DFT-r2SCAN run on CoW2B2 in Immm finished: formation energy = -0.42 eV/atom
HSEsol run on BiCaCs in P-62m finished: formation energy = -0.63 eV/atom
r2SCAN+rVV10 run on MnRbSe2 in I-4m2 finished: net magnetic moment = 1.00 μB/atom
r2SCAN+U run on MnGdO4 in I4_1/amd finished: swelling on filling with Li = 5.5 %, mean voltage on filling with Li = 2.90 V, mean binding energy of Li in the voids = 2.90 eV per atom, Li atoms taken up per formula unit = 1, energy above rivals once filled with Li = 187 meV per atom